First-principles data

GLLB-SC run on Li5SbO5 in C2/m, +3% uniaxial strain along [001] (remark: doubtful) finished: direction-averaged hole mass mh (harmonic mean) = 1.773 mₑ
SCAN run on cubic titanium arsenide (TiAs) in Fm-3m, No. 225 (remark: doubtful: it includes the strain energy of another functional's geometry) finished: relative total energy (P63/mmc phase taken as zero) = 111.7 meV/atom
LDA run on VHfS4 in P2/m finished: N(E) within ~0.2 eV of EF = 0.588 states/eV per atom, spin polarisation in the vicinity of the Fermi level = 50.95 %, maximum local spin moment = 0.770 Bohr magnetons
PBE run on hexagonal tungsten niobium sulfide (WNbS4) in P-6m2, No. 187, -1% biaxial strain in the (0001) plane finished: N(E) within ~0.2 eV of EF = 0.405 states/eV per atom